1. clean TiN(100), reaction [CH3O]* + Ru(EtCp)2 → EtCp* + [CH3O]Ru(EtCp) (Ru(EtCp)2 = bis(ethylcyclopentadienyl)ruthenium) at a full inhibitor layer of trimethoxy(propyl)silane (bound by Si(nPr)(OMe)3 → SiC5H13O2* + CH3O*; 1.7 per nm²), 1.78 nm² cell, gas at 10 Pa: transition-state theory on r2SCAN+rVV10 (remark: not checked against measurements; from a constrained structure, not a true saddle; its electronic state is in doubt; with estimated vibrations) log10 of the pre-exponential factor for the reaction from the adsorbed state in s⁻¹ at 250 °C 13.5, log10 of the first-order rate constant for reaction of the adsorbed species, in s⁻¹, at 250 °C -44.8
2. amorphous 2:1:2 indium-gallium-zinc oxide, O atom (neighbours Zn at 1.85 Å (which has 4 O), Zn at 1.90 Å (4 O), In at 2.11 Å (5 O)), defect-free, quenched sample 4, 1 eV broadening, energy scale calibrated to ZnO's measured peak: LAK with a full core hole on r2SCAN geometries (remark: not checked against measurements; a learned potential made the glass) O K-edge absorption cross section at the 1st of 3 peaks 1.05 Mb, σ$_{abs}$ at O K-edge peak 2 of 3 0.45 Mb, σ$_{peak}$ (O K-edge XAS, peak 3 of 3) 0.39 Mb
3. the reaction Si2H6* + F* → SiH3SiH2* + HF* on Mo(110) precovered with 10.7 F per nm², 1.12 nm² cell: RPBE//rev-vdW-DF2 (remark: an adsorbed state may be short-lived; the layer rearranges into a higher form than its reference, and a lower one may exist; the layer has a lower arrangement that the search missed) reverse activation barrier from the separately adsorbed products 2.08 eV
4. scission of COH* into CO* and H* on the (011) face of PtSi terminated by Si (axes b < a < c): r2SCAN+rVV10//rev-vdW-DF2 (remark: the same calculation in rev-vdW-DF2 missed its lab check; the surface itself rearranges) E$_a$ from the adsorbed reactant 0.65 eV